DFT results

When TbBi2O4Br (P4/mmm) (at 600 K) is calculated with r2SCAN, the a-axis lattice thermal conductivity is 4.5 W m⁻¹ K⁻¹, the LTC along the b-axis is 4.5 W m⁻¹ K⁻¹ and the κ_lat (c axis) is 0.82 W m⁻¹ K⁻¹.